Within DFT-r2SCAN, Si at the Σ3 (112)[1-10] symmetric tilt grain boundary in bcc Mo (one solute atom per 0.73 nm²) (remark: not checked against measurements) is found to have a free surface segregation energy E_seg (bulk Mo substitutional reference, as-cleaved solute site, exothermic negative) of -1.41 eV.